DFT results

FeAgLi₄Cl₈ (space group C2/m), element: Fe / PBEsol+U+V (U and V by linear response) / largest atomic magnetic moment from PBEsol+U+V 3.96 Bohr magnetons